First-principles data

When a Pt_Ta center in rocksalt TaC (1 in every 16 substituted) is calculated with r²SCAN+SOC, the substitution energy is 5.6 eV.

We ran DFT-HSE06 on SnSiO4 (P6_3, no. 173) and found that its density is 2.981 g/cm³, its mean distance to the nearest neighbour is 1.663 Å, its lattice constant a is 5.382 Å, its lattice constant c is 9.360 Å, its mean distance from Si to its 4 nearest neighbours is 1.617 Å and its mean distance from Sn to its 4 nearest neighbours is 1.916 Å.